* TlEuCl3 [R-3c]: r2SCAN+rVV10 largest local moment 6.83 μB, net magnetization 0.52 T, min(E_non-FM) − E_FM 1 meV per magnetic atom